1. cyclo[C(C(C)(CH₃))CCC(CH₂)CHCH](ads) + O(ads) → cyclo[C(C(C)(CH₃))CCC(CH)CHCH](ads) + OH(ads) on Ru(0001): r2SCAN+rVV10//rev-vdW-DF2 (remark: not checked against measurements) reaction energy E_rxn, non-interacting separate adsorbates 1.17 eV